1. C17H16O3 [P21]: r²SCAN+rVV10 average Bader charge of C 0.15 e, average Bader charge of H 0.06 e, average Bader charge of O -1.18 e
2. Ni5SiP [P4/mmm]: DFT (r2SCAN) average Bader charge of Ni -0.01 e, average Bader charge of Si 0.38 e, average Bader charge of P -0.35 e
3. Li2CoSnS4 [Pc]: DFT (r2SCAN) average Bader charge of Li 0.89 e, average Bader charge of Co 0.97 e, average Bader charge of Sn 1.60 e, average Bader charge of S -1.08 e
4. Ba₂PtIn₂ [C2/m, no. 12]: DFT (r2SCAN) average Bader charge of Ba 1.17 e, average Bader charge of Pt -1.45 e, average Bader charge of In -0.44 e
5. AuCu3-type YTl₃: DFT (r2SCAN) average Bader charge of Y 1.56 e, average Bader charge of Tl -0.52 e
6. Ca₂Rh₂Al [Immm, no. 71]: DFT (r2SCAN) average Bader charge of Ca 1.32 e, average Bader charge of Rh -2.01 e, average Bader charge of Al 1.38 e
7. BaRu₃O₁₂ [R3c, no. 161]: DFT (r2SCAN) average Bader charge of Ba 1.70 e, average Bader charge of Ru 2.32 e, average Bader charge of O -0.72 e
8. V₅Al₃ [I4/mmm, no. 139]: DFT (r2SCAN) average Bader charge of V 0.16 e, average Bader charge of Al -0.27 e